Calculated properties

Heusler Co$_{2}$MnGa, point defect $\mathrm{Ni_{Ga}}$, x_Ni = 12.5%
functional: rev-vdW-DF2
density of states within about 0.4 eV of the Fermi level: 0.798 states/eV per atom
spin polarisation near the Fermi level: 37.58 %
net spin moment of the cell: 35.17 μB
largest spin moment on one atom: 2.619 μB

trigonal LaPtAlO$_{6}$ in P312, neutral point defect $\mathrm{Pt_{i}}$, simulation box of 27 atoms
functional: BEEF-vdW
density of states within about 0.4 eV of the Fermi level: 0.473 states/eV per atom

HfAs in R3m, neutral C interstitial, 28-atom cell
functional: optB88-vdW
density of states within about 0.4 eV of the Fermi level: 0.298 states/eV per atom

tetragonal BaAuIn$_{2}$Ge in I4mm, neutral point defect $\mathrm{In_{Au}}$, simulation box of 25 atoms
functional: PBEsol
density of states within about 0.4 eV of the Fermi level: 0.326 states/eV per atom

hexagonal Y$_{4}$ZnC$_{2}$Bi in P-6m2, point defect $\mathrm{Zr_{Y}}$ (site 2 of 2), substitution level 1/16
functional: optB88-vdW
density of states within about 0.4 eV of the Fermi level: 0.636 states/eV per atom

trigonal La$_{3}$IrNi$_{2}$Sn$_{3}$ in P31m, neutral point defect $\mathrm{Ir_{La}}$, simulation box of 27 atoms
functional: AM05
density of states within about 0.4 eV of the Fermi level: 0.583 states/eV per atom

LiMgPdSn-type CrFeCoGa
functional: LDA
density of states within about 0.4 eV of the Fermi level: 1.175 states/eV per atom
spin polarisation near the Fermi level: 66.16 %
largest spin moment on one atom: 1.468 μB

tetragonal Pd$_{3}$PtAu$_{2}$Zn$_{2}$ in I4mm
functional: HSE06
density of states within about 0.4 eV of the Fermi level: 0.223 states/eV per atom

cubic MnAl$_{12}$ in Im-3, point defect $\mathrm{Li_{Mn}}$, substitution level 1/4
functional: HSE06
density of states within about 0.4 eV of the Fermi level: 0.286 states/eV per atom

tetragonal Ag$_{2}$Cu$_{3}$ in P4$_{2}$/m, neutral point defect $\mathrm{v_{Ag}}$, simulation box of 30 atoms
functional: MS-B86bl
density of states within about 0.4 eV of the Fermi level: 0.291 states/eV per atom

hexagonal Pt$_{2}$Si$_{3}$ in P6$_{3}$/mmc, point defect $\mathrm{Rh_{Pt}}$, x_Rh = 25%
functional: PBEsol
density of states within about 0.4 eV of the Fermi level: 0.279 states/eV per atom

orthorhombic Li$_{4}$CaSc$_{3}$ in Cmmm
functional: PBEsol
density of states within about 0.4 eV of the Fermi level: 1.294 states/eV per atom
shear modulus (Hill average): 16.98 GPa
Young's modulus (Hill average): 42.96 GPa
highest zone-centre vibration of the computed cell: 346.2 cm⁻¹
energy of mixing from Ca5Sc3 and Li5Sc3 in the Cmmm structure: -20.50 meV/atom
Poisson's ratio (Hill average): 0.265

Nb2MoSe2Te4 in P3m1, Bi substituting for Te (site 3 of 4), 1 in 16
functional: r²SCAN+SOC
remark: doubtful: the cells may differ in a second way, such as a distortion that only some of them made, so their differences needn't come from the stated change
density of states within about 0.4 eV of the Fermi level: 0.556 states/eV per atom

TaNb2W4Mo in Pmmm
functional: HSE06
density of states within about 0.4 eV of the Fermi level: 0.435 states/eV per atom

rhombohedral HfZrVS$_{6}$ in R3, neutral point defect $\mathrm{Va_{Hf}}$, simulation box of 36 atoms
functional: r²SCAN+D3(BJ)
remark: doubtful: the average over energy may be far from the value at the Fermi level itself, and can even change the other way
density of states within about 0.4 eV of the Fermi level: 0.154 states/eV per atom

rhombohedral Cr$_{3}$N$_{2}$ in R-3c, neutral point defect $\mathrm{v_{N}}$, simulation box of 40 atoms
functional: HSE06
remark: doubtful: the average over energy may be far from the value at the Fermi level itself, and can even change the other way
density of states within about 0.4 eV of the Fermi level: 0.626 states/eV per atom

orthorhombic Y$_{2}$Co$_{3}$RhB$_{4}$C$_{2}$ in C222
functional: OFR2
density of states within about 0.4 eV of the Fermi level: 0.717 states/eV per atom

Cr3Si-type Mo$_{3}$Al, bismuth substituting for aluminum, 1 in every 8 substituted
functional: r²SCAN+SOC
density of states within about 0.4 eV of the Fermi level: 0.465 states/eV per atom

Co3NiSi8 in P4/mmm
functional: MS-B86bl
density of states within about 0.4 eV of the Fermi level: 0.269 states/eV per atom

tetragonal BaIr$_{4}$Si$_{4}$ in I4/m
functional: HSE06
density of states within about 0.4 eV of the Fermi level: 0.223 states/eV per atom

FeCo2Ga in Fm-3m, Na substituting for Fe, 1 in 8
functional: r2SCAN
remark: doubtful: the average over energy may be far from the value at the Fermi level itself, and can even change the other way
density of states within about 0.4 eV of the Fermi level: 0.653 states/eV per atom
spin polarisation near the Fermi level: -39.86 %

YbPtSb in F-43m, neutral N interstitial, 24-atom cell
functional: r2SCAN
remark: doubtful
density of states within about 0.4 eV of the Fermi level: 4.627 states/eV per atom

orthorhombic SnZnCrSe$_{4}$ in Imma, point defect $\mathrm{Sb_{Sn}}$, substitution level 1/4
functional: PBEsol
density of states within about 0.4 eV of the Fermi level: 0.298 states/eV per atom
spin polarisation near the Fermi level: 21.46 %
net spin moment of the cell: 10.36 μB
largest spin moment on one atom: 2.708 μB

Ta3Nb5 in Im-3m
functional: SOGGA
density of states within about 0.4 eV of the Fermi level: 1.366 states/eV per atom

trigonal TaW$_{3}$Se$_{6}$Te$_{2}$ in P3m1, point defect $\mathrm{Cl_{Se}}$ (site 6 of 6), substitution level 1/18
functional: r²SCAN+D3(BJ)
remark: doubtful
density of states within about 0.4 eV of the Fermi level: 0.348 states/eV per atom

orthorhombic WTiC$_{2}$ in Pmm2, neutral point defect $\mathrm{Ti_{W}}$, simulation box of 32 atoms
functional: HSEsol
density of states within about 0.4 eV of the Fermi level: 0.476 states/eV per atom

tetragonal ScPd$_{2}$In$_{7}$ in I4/mmm, neutral point defect $\mathrm{C_{i}}$, simulation box of 30 atoms
functional: r²SCAN+D3(BJ)-ATM
density of states within about 0.4 eV of the Fermi level: 0.333 states/eV per atom

trigonal FeCo$_{2}$ in P-3m1, point defect $\mathrm{Ru_{Fe}}$, substitution level 1/12
functional: r²SCAN+rVV10
density of states within about 0.4 eV of the Fermi level: 0.745 states/eV per atom
spin polarisation near the Fermi level: -63.30 %
net spin moment of the cell: 78.75 μB
largest spin moment on one atom: 3.023 μB

tetragonal NbSi$_{7}$C$_{8}$ in P-4m2, point defect $\mathrm{Ge_{Si}}$ (site 3 of 3), substitution level 1/14
functional: HSE06
density of states within about 0.4 eV of the Fermi level: 0.215 states/eV per atom

tetragonal TiNb$_{7}$ in I4/mmm, point defect $\mathrm{Ta_{Nb}}$ (site 2 of 3), substitution level 1/28
functional: r2SCAN
density of states within about 0.4 eV of the Fermi level: 1.461 states/eV per atom

orthorhombic Zr$_{4}$Rh$_{4}$In$_{3}$Ga in Imm2
functional: LDA
density of states within about 0.4 eV of the Fermi level: 0.753 states/eV per atom

orthorhombic Ta$_{3}$VPt$_{8}$Ni$_{4}$ in I222
functional: r²SCAN+rVV10
density of states within about 0.4 eV of the Fermi level: 0.575 states/eV per atom
spin polarisation near the Fermi level: 18.30 %
largest spin moment on one atom: 1.332 μB